{"compound": "the reaction CCN* → C2* + N* on Si-terminated C54-TiSi2(111)", "method": "r2SCAN+rVV10//rev-vdW-DF2", "remark": "the same calculation in rev-vdW-DF2 missed its lab check; the surface itself rearranges; a much lower path may exist", "activation energy from the adsorbed reactant [eV]": 1.38}
{"compound": "the reaction MoCp(CO)(NO)* → Mo(CO)(NO)* + (Cp)* on Mo(321)", "method": "rev-vdW-DF2", "remark": "this method missed its lab check; the barrier may be too low, as DFT didn't follow the whole path; the saddle is mainly another motion than the bond's breaking", "activation energy from the adsorbed reactant [eV]": 0.21}
{"compound": "NH2NH* dissociation to NHNH* + H* at the (10-11) surface of ruthenium", "method": "rev-vdW-DF2", "remark": "this method missed its lab check", "activation energy from the adsorbed reactant [eV]": 0.77}
{"compound": "AlH(CH3)2Cl* → AlH(CH3)Cl* + CH3* on Al-terminated Al3Ta(110)", "method": "rev-vdW-DF2", "remark": "this method missed its lab check", "activation energy from the adsorbed reactant [eV]": 0.57}
{"compound": "decomposition of surface-bound BHOC(CH3)(CHC(CH3)(O)) to adsorbed acetylacetonate and adsorbed BH on iridium (111)", "system": "acac: acetylacetonate", "method": "RPBE//rev-vdW-DF2", "activation energy from the adsorbed reactant [eV]": 0.65}
{"compound": "decomposition SiH3F* → SiH3* + F* over Si-terminated PtSi(011), indexed with b < a < c", "method": "rev-vdW-DF2", "remark": "this method missed its lab check", "activation energy from the adsorbed reactant [eV]": 0.56, "transition-state energy relative to the gas-phase reactant [eV]": 0.31}
{"compound": "the reaction CH2C* → CHC* + H* on Hf/N-terminated HfN(100)", "method": "optB88-vdW//rev-vdW-DF2", "remark": "the same calculation in rev-vdW-DF2 missed its lab check; the program warned about an electronic state", "activation energy from the adsorbed reactant [eV]": 0.29}
{"compound": "the reaction CH2N* → HCN* + H* on Cu(111)", "method": "optB88-vdW//rev-vdW-DF2", "remark": "the same calculation in rev-vdW-DF2 missed its lab check", "activation energy from the adsorbed reactant [eV]": 1.23}